| crystal | symmetry | theory | remark | (ħω_p,a)² [eV²] | square of the intraband plasma energy along the b axis [eV²] | square of the intraband plasma energy along the c axis [eV²] |
|---|---|---|---|---|---|---|
| Ta3B4 | Immm | r²SCAN | not checked against measurements | 44.3 | 35.8 | 32.0 |